{"formula": "rhombohedral Bi3 In1 Te3", "sg": "#160", "case": "+1% biaxial strain parallel to (0001)", "xc": "PBE+D3(BJ)", "strain energy [meV/atom]": 0.674, "avg. in-plane stress (+ = tension) [GPa]": 0.282}
{"formula": "KIn2CSb", "sg": "P4mm", "case": "+3% biaxial strain in the (001) plane", "xc": "LDA", "average DOS within approximately ±0.2 eV of the Fermi level [states/eV per atom]": 0.369}
{"formula": "ordered MoS₀.₅Se₁.₅", "case": "freestanding sheet", "xc": "PBE", "remark": "doubtful", "ionisation energy [eV]": 5.3}
{"formula": "tetragonal Mg1 Nb2 O6", "sg": "#113", "case": "+2.25% strain along [110], no Poisson relaxation", "xc": "MACE-MPA-0 (machine-learned potential)", "strain energy [meV/atom]": 5.922, "uniaxial stress (tension positive) [GPa]": 6.788}
{"formula": "cubic Cl6 Cs1 K1 Sn1", "sg": "#216", "xc": "MS2", "remark": "doubtful", "harmonic average of the effective mass of holes over crystal directions [m_e]": 1.786}
{"formula": "monoclinic Hf3 Se8 Si1", "sg": "#12", "xc": "PET-MAD-S 1.6 (machine-learned potential)", "lowest Γ-point phonon frequency excluding acoustic modes (imaginary reported as negative) [cm-1]": -103.6}
{"formula": "orthorhombic Mn1 Ni1 Te4 Zn2", "sg": "#25", "xc": "PBE", "remark": "doubtful", "longest Zn–neighbour distance in the first coordination sphere [Å]": 2.681}
{"formula": "CoNi6Cu", "sg": "P4/mmm", "case": "+0.8% uniaxial strain along [001]", "xc": "PBEsol", "average DOS within approximately ±0.2 eV of the Fermi level [states/eV per atom]": 1.171, "spin polarization near EF [%]": -71.86, "max. atomic spin moment ms [μ_B]": 1.831, "strain energy [meV/atom]": 0.290}
{"formula": "AlPS4", "sg": "P-42c", "case": "+3% biaxial strain in the (001) plane", "xc": "rev-vdW-DF2", "lowest Γ-point phonon frequency excluding acoustic modes (imaginary reported as negative) [cm-1]": 68.89}
{"formula": "hexagonal Mo1 Nb1 S4", "sg": "#187", "case": "+2% biaxial strain parallel to (0001)", "xc": "PBE+D3(BJ)", "remark": "without LO-TO splitting", "maximum zone-center phonon frequency (no LO-TO splitting) [cm-1]": 432}
{"formula": "rhombohedral O3 Pb1 Sn1", "sg": "#155", "xc": "PBEsol", "D_calc [g/cm^3]": 8.356, "average nearest-neighbor distance ⟨dNN⟩ [Å]": 2.160, "cell parameter a [Å]": 5.889, "lattice parameter c [Å]": 14.84, "mean distance between the lead site and the 6 closest atoms [Å]": 2.562, "experimental value": "O3 Pb1 Sn1 (phase not stated): density = 8.1 g/cm³"}
{"formula": "trigonal Br6 Cd1 Cs2 Hf1", "sg": "#164", "xc": "r2SCAN", "theoretical energy gap [eV]": 0.0}
{"formula": "rhombohedral ordered Ge₀.₂₅Si₀.₇₅", "sg": "#160", "case": "-3% biaxial strain parallel to (0001)", "xc": "PBEsol", "strain energy [meV/atom]": 25.13, "avg. in-plane stress (+ = tension) [GPa]": -6.643}
{"formula": "Hf3ZrO8", "sg": "P1", "case": "-0.75% biaxial strain in the (001) plane", "xc": "r2SCAN", "longest Hf–neighbour distance in the first coordination sphere [Å]": 2.232, "(001) out-of-plane strain [%]": 0.504}
{"formula": "monoclinic ordered In₀.₇₅Al₀.₂₅P₀.₅As₀.₅", "sg": "#8", "xc": "HSE06@PBE", "theoretical minimum direct band gap [eV]": 1.352}
{"formula": "orthorhombic Ca1 Si2", "sg": "#62", "xc": "PET-MAD-S 1.6 (machine-learned potential)", "formation energy [eV/atom]": -0.3, "experimental value": "Ca1 Si2 (C12, R-3m): formation enthalpy = -151 kJ/mol (298 K)"}